Simulation summary

## γ-Zn$_3$P$_2$O$_8$, +2% uniaxial strain along [010]
GGA-PBEsol results
electron band mass: 0.43 m_e

## In$_2$Ga$_3$AlN$_6$ in P3m1
GGA-PBE results
electron band mass: 0.10 m_e

## Mo2S3Te in Imm2
DFT-LDA results
remark: doubtful: the gap is so narrow that the bands may be inverted
electron band mass: 0.61 m_e

## Zn4GeSi3N8 in P-4, +1.6% biaxial strain in the (110) plane
r²SCAN results
electron band mass: 0.28 m_e

## Sc$_3$InO$_6$ in R3
GGA-PBE results
electron band mass: 0.59 m_e

## La4Y2O9 in C2/m
LDA (VWN) results
electron band mass: 1.25 m_e

## ZnSc$_2$GeO$_6$ in I4/m, on the lattice of ZnGa2GeO6
GGA-PBEsol results
electron band mass: 2.02 m_e

## KLaHf$_2$O$_6$ in Amm2, at 8 GPa
GGA-PBEsol results
electron band mass: 0.54 m_e

## Al$_5$InTe$_3$Se$_3$, freestanding sheet, +2% biaxial strain in its plane
r²SCAN results
electron band mass: 0.28 m_e

## GaB3N3As in Cm, at 2 GPa
DFT-LDA results
electron band mass: 0.68 m_e

## ordered InSe$_{0.75}$S$_{0.25}$ in P$\bar{6}$m2
PBEsol+D3 results
electron band mass: 0.08 m_e

## ordered ZnTe$_{0.75}$Se$_{0.25}$ in P$\bar{4}$3m
DFT-LDA results
electron band mass: 0.09 m_e

## ordered In$_{0.5}$Ga$_{0.5}$S$_{0.25}$Se$_{0.75}$ in P3m1
PBEsol+D3 results
electron band mass: 0.09 m_e

## 3R-GaSe
PBE+D3(BJ) results
electron band mass: 0.11 m_e
experimental value: GaSe (hexagonal, P63/mmc): electron mass = 0.5 m_e (in the basal plane)

## Cs2NaI3 in P-3m1
LAK results
electron band mass: 0.35 m_e

## BaPbTi$_2$O$_6$ in P4/mmm, on the lattice of BaPbZr2O6
mBJ results
remark: doubtful
electron band mass: 1.02 m_e